Computed values

(100)-oriented Ti₂Te surface (space group #12), 14.1 Å slab by v2-sregTM -> electron work function 4.1 eV
(100)-oriented Ni₇Fe₅ surface (space group #12), 5.3 Å slab by HSE -> electron work function 4.5 eV
BaNiGe, (001) film, about 8 Å thick (on the ordered crystal's own axes) by r²SCAN -> electron work function 4.1 eV
(100)-oriented ZnPtHf surface (space group #63), 6.5 Å slab by vdW-DF-cx -> electron work function 4.1 eV
Nb3B2 (space group P4/mbm), (101) surface, 4.3 Å film by r2SCAN+SOC -> electron work function 3.7 eV [experiment: Nb3B2 (P4/mbm): work function 3.3 eV (thermionic emission)]
Y3Pt2Ni (space group P21/m), (010) surface, 8.7 Å film by GGA-PBEsol -> electron work function 3.6 eV
(101̄0)-oriented Nb₂C surface (space group #164), 10.8 Å slab by r²SCAN -> electron work function 3.2 eV
(110)-oriented MoTa₅ surface (space group #123), 6.9 Å slab by GGA-PBEsol -> electron work function 4.8 eV
(001)-oriented Ir₂Mo surface (space group #141), 5.8 Å slab by r2SCAN+SOC -> electron work function 5.0 eV
V5Mo2, (100) film, about 9 Å thick ({332} on the underlying cubic axes), with Ta for the outermost V by HSE -> electron work function 3.5 eV
AlPd₂, (001)-oriented slab, thickness: approx. 15 Å by r²SCAN -> electron work function 4.7 eV
(100)-oriented SnSr₂Sb₂ surface (space group #127), 8.2 Å slab by DFT-LDA -> electron work function 3.0 eV
Hf2TiSe4Te2 (space group Cm), sheet, 2 layers by rVV10 (remark: doubtful) -> electron work function 5.1 eV
(100)-oriented Mo₉Ta₂ surface (space group #2), 15.5 Å slab by MVS -> electron work function 4.1 eV
Zn4Al (space group R-3m), (10-11) surface, 9.6 Å film by HSEsol -> electron work function 4.2 eV
(100)-oriented RhIrBaP₂ surface (space group #119), 5.9 Å slab by HSE (remark: doubtful: the cells may differ in a second way, such as a distortion that only some of them made, so their differences needn't come from the stated change) -> electron work function 4.1 eV
In2AlSb3 (space group Cm), (010) surface, 5.8 Å film by r²SCAN -> electron work function 4.3 eV
(110)-oriented Co₂MnTa surface (space group #225), 8.3 Å slab by HSE (remark: doubtful: the result may owe much to the strain of another method's geometry) -> electron work function 4.9 eV
Ga₂CuTe₄, (101)-oriented slab, with a thickness of about 10 Å, orientation given in the ordered crystal's own axes by GGA-PBEsol -> electron work function 5.0 eV
(001)-oriented GaRu₂V₂ surface (space group #63), 8.3 Å slab by MS-PBEl -> electron work function 4.7 eV
(101̄0)-oriented AuHf₆As₂ surface (space group #189), 12.8 Å slab by GGA-PBEsol -> electron work function 4.0 eV
(110)-oriented ZnZrSc₄ surface (space group #123), 6.8 Å slab by r²SCAN -> electron work function 3.2 eV
(101̄0)-oriented Pt₃SrSi₂ surface (space group #194), 7.2 Å slab by SCAN+rVV10 -> electron work function 4.5 eV
(100)-oriented Ga₃ZnY₄ surface (space group #44), 7.9 Å slab by BEEF-vdW -> electron work function 3.3 eV